Calculated properties

With r²SCAN, we obtain for AuPSb$_2$ in Cm a ⟨q$_{Bader}$⟩(Au) of -0.48 e, a ⟨q$_{Bader}$⟩(Sb) of 0.50 e and a ⟨q$_{Bader}$⟩(P) of -0.53 e.
Calculations on LiAu3 in Pm-3m with r²SCAN yield a L* value of 87, an a* (CIELAB colour) of 8, a CIE 1976 b* coordinate of 24 and a chroma in the CIE L*a*b* colour space of 25.